Compound & Case & Functional & Remark & Result \\
\hline
dissociation of adsorbed CH3I into adsorbed CH3 and I on Mo(111) & - & optB88-vdW//rev-vdW-DF2 & the same calculation in rev-vdW-DF2 missed its lab check & transition-state energy relative to the adsorbed reactant 0.07 eV; energy of the activated complex relative to the reactant in the gas phase -1.05 eV \\
reaction Ru(cod)(CO)2* → Ru(CO)2* + cod* on Ru(0001) & cod: 1,5-cyclooctadiene & RPBE//rev-vdW-DF2 & a much lower path may exist; DFT didn't follow the whole path; the saddle is mainly another motion than the bond's breaking & transition-state energy relative to the adsorbed reactant 2.19 eV \\